Computed values

Calculations on HfSi [Pnma, #62] with r²SCAN + defect scattering theory (remark: not checked against measurements; this defect holds the excess only above a site fraction of about 3e-08 at 400 °C; only the initial slope, as a whole at.% may add far less; spin-orbit coupling would change it) yield a ρ$_{0}$ per at.% excess Si (dilute limit, Si_Hf antisites) of 52.7 uOhm cm.
Calculations on TiSi2 [Fddd] (with a the shortest axis and c the longest) with RPBE + defect scattering theory (remark: not checked against measurements; this defect holds the excess only above a site fraction of about 7e-10 at 400 °C) yield a ρ$_{0}$ per at.% excess Si (dilute limit, Si_Ti antisites) of 23.0 uOhm cm.
Calculations on Pd2Si [P-62m] with r²SCAN + defect scattering theory (remark: not checked against measurements; the crystal distorts easily, so it may depend on the cell; a host atom left its site as it relaxed; may depend on the cell's size; may not be converged with the cell's size) yield a residual resistivity per at.% excess Si (dilute limit, Si interstitials as the compensating defect) of 56.7 uOhm cm.
Calculations on Pt$_{2}$Si [I4/mmm, #139] with r²SCAN + defect scattering theory (remark: not checked against measurements; this defect holds the excess only above a site fraction of about 1e-02 at 400 °C; spin-orbit coupling would change it) yield a ρ$_{0}$ per at.% excess Si (dilute limit, Si_Pt antisites) of 18.6 uOhm cm.
Calculations on Ni3Si [Pm-3m] with r²SCAN + defect scattering theory (remark: not checked against measurements; may not be converged with the cell's size) yield a ρ$_{0}$ per at.% excess Si (dilute limit, Si_Ni antisites) of 49.4 uOhm cm.
With PBEsol + defect scattering theory, we obtain for MoSi$_{2}$ [I4/mmm, #139] (remark: not checked against measurements; only the initial slope, as a whole at.% may add far less) a residual resistivity per at.% excess Si in the dilute limit, with Mo vacancies as the compensating defect of 134 uOhm cm.
With PBEsol + defect scattering theory, we obtain for ZrSi$_{2}$ [Cmcm, #63] (remark: not checked against measurements) a residual resistivity per at.% excess Si in the dilute limit, with Zr vacancies as the compensating defect of 65.1 uOhm cm.
With PBEsol + defect scattering theory, we obtain for WSi$_{2}$ [I4/mmm, #139] (remark: not checked against measurements; only the initial slope, as a whole at.% may add far less) a residual resistivity per at.% excess Si in the dilute limit, with W vacancies as the compensating defect of 108 uOhm cm.
With r²SCAN + defect scattering theory, we obtain for LuSi [Cmcm] (remark: not checked against measurements; this defect holds the excess only below a site fraction of about 1e-10 at 400 °C) a residual resistivity per at.% excess Si in the dilute limit, with Lu vacancies as the compensating defect of 87.0 uOhm cm.
With RPBE + defect scattering theory, we obtain for Mo$_{5}$Si$_{3}$ [I4/mcm, #140] (remark: not checked against measurements; this defect holds the excess only below a site fraction of about 6e-06 at 400 °C) a residual resistivity per at.% of excess Si, dilute limit, with Mo vacancies on the 4b Mo site of 110 uOhm cm.
With r²SCAN + defect scattering theory, we obtain for PdSi [Pnma, #62] (remark: not checked against measurements; this defect holds the excess only below a site fraction of about 2e-02 at 400 °C) a residual resistivity per at.% excess Si in the dilute limit, with Pd vacancies as the compensating defect of 36.2 uOhm cm.